First-principles data

* antipolar Pbca phase of ZrO2 with Sr substituted on 6.25% of the cation sites and 3.12% of the O sites vacant for charge compensation, coherent with the (111) plane of the polar phase at +2% biaxial strain, in its own most stable orientation, one SQS supercell (Zr30Sr2O62): r²SCAN+rVV10 (remark: not checked against measurements) ΔE relative to the m-phase film -26.2 meV per formula unit
* polar orthorhombic (Pca21) ZrO2 with Ga on 12.5% of the cation sites and compensating vacancies on 3.12% of the O sites, clamped to the polar phase's (001) plane at +2% biaxial strain, in its own lowest orientation, one quasi-random Zr28Ga4O62 cell: DFT (LDA) (remark: not checked against measurements; the best-oriented polar phase is strongly distorted) ΔE relative to the m-phase film 24.6 meV per formula unit
* antipolar Pbca phase of ZrO2 with Sc substituted on 12.5% of the cation sites and 3.12% of the O sites vacant for charge compensation, coherent with the (111) plane of the polar phase at +2% biaxial strain, in its own most stable orientation, one SQS supercell (Zr28Sc4O62): HSE06 on r²SCAN+rVV10 geometries (remark: not checked against measurements) ΔE relative to the m-phase film -4.1 meV per formula unit